First-principles data

parallel bilayer of SnS2 on GaSe in AbbA AbC stacking, sites lettered from the bottom, anions in capitals, strained to a common lattice by optB86b-vdW (remark: not checked against measurements; sensitive to the choice of valence shells) → E − E(AbbA BcA) 78.77 meV per unit cell, distance from the top atomic plane of the lower layer to the bottom atomic plane of the upper layer 3.755 Å